Task: estimate the r2SCAN+rVV10 result for the titanium molybdenum sulfide TiMo2S6 [P-31m] (in the TiSn2S6 lattice).
Answer: average nearest-neighbor distance 2.483 Å and mean Mo-site bond distance (CN = 6) 2.483 Å

Task: estimate the DFT-r2SCAN result for the zirconium nitride Zr3N [P6322] (in the Ti3N lattice).
Answer: average nearest-neighbor distance 2.100 Å and mean Zr-site bond distance (CN = 2) 2.100 Å

Q: What does DFT-r2SCAN give for ZrRh6Al [P4/mmm] (+2% biaxial strain in the (001) plane, other dimensions held)?
A: The average nearest-neighbor distance is 2.720 Å, the minimum first-shell coordination distance d_min of Rh is 2.683 Å and the maximum first-shell bond length around rhodium is 2.916 Å.

Task: estimate the DFT-PBEsol result for KHSe [P21/m] (remark: doubtful).
Answer: average nearest-neighbor distance 1.961 Å, a 4.177 Å, lattice parameter b 5.328 Å and lattice angle β of the conventional cell 99.03 degrees

Q: What does DFT-PBEsol give for the cobalt rhodium selenide CoRh2Se4 [C2/m] (+3.6% [001]/[010] shear strain)?
A: The average nearest-neighbor distance is 2.418 Å, the minimum first-shell coordination distance d_min of Rh is 2.422 Å and the maximum first-shell bond length around rhodium is 2.740 Å.

Q: What does DFT-PBEsol give for Co4PdPt3 intermetallic [P-6m2] (in the Co4Ni3Pd lattice)?
A: The average nearest-neighbor distance is 2.488 Å and the mean Pt-site bond distance (CN = 12) is 2.495 Å.

Q: What does DFT-PBEsol give for Eu2CuAu3Sn4 [C222] (on the lattice of Eu2CuAu3Ge4)?
A: The average nearest-neighbor distance is 2.637 Å and the mean Sn-site bond distance (CN = 5) is 2.535 Å.

Q: What does DFT-r2SCAN give for NbCr6Mo [P4/mmm] (+2.25% shear strain between [100] and [001])?
A: The average nearest-neighbor distance is 2.509 Å, the minimum first-shell coordination distance d_min of Mo is 2.510 Å and the maximum first-shell bond length around molybdenum is 2.549 Å.